Calculated properties

- bare Ru(0001) vs. methylated amorphous SiO<sub>2</sub> standing in for SiOCH, σ(Si-CH<sub>3</sub>) = 2.8 nm⁻², σ(OH) = 1.4 nm⁻², initial uptake of bis(ethylcyclopentadienyl)ruthenium after the inhibitor hexafluoroacetylacetone (enol) (100 Pa; a full layer wherever it stays), precursor pressure at the surface 10 Pa: transition-state theory on rev-vdW-DF2//r2SCAN+rVV10 (no better than guessing on published processes) (remark: this method missed its lab check on sticking probabilities; first steps on ideal surfaces, not a film's selectivity; one patch of a glass that a learned potential made; the limits are for a further step that takes 1 s or no time; the slab may have a lower form; this approach missed its lab check on selectivity; uptake on Ru(0001) is rough; uptake on SiOCH may be too high) minimum log10 ratio of the uptake rate on Ru(0001) to that on SiOCH at 150 °C 11.1, log10(uptake rate on Ru(0001) / uptake rate on SiOCH) at 150 °C, upper limit 14.1